First-principles data

Formula; Case; Functional; Bond length from Zr to the ligand's alcohol O [Å]; Minimum Zr–O_carboxyl bond distance [Å]; Maximum Zr–O(carboxyl) bond distance [Å]; Zr–O distance to the hydroxido ligand [Å]; Shortest Zr–OH2 bond length [Å]; d_max(Zr–OH2) [Å]
uncharged aqueous species [Zr(C4H3O6)(OH)(H2O)3]; "pentagonal bipyramidal, singlet, ligand bound by 1 alcohol O and 2 carboxyl O, protonated at alcohol O; ligand, in any protonation state: L-tartrate"; B3LYP-D4/C-PCM with no outer waters; 2.046; 2.181; 2.189; 1.947; 2.300; 2.336